DFT results

crystal & symmetry & method & volume per atom [Å^3/atom] \\
\hline
monoclinic Co5B2 & C2/c & SevenNet-l3i5 (machine-learned potential) & 9 \\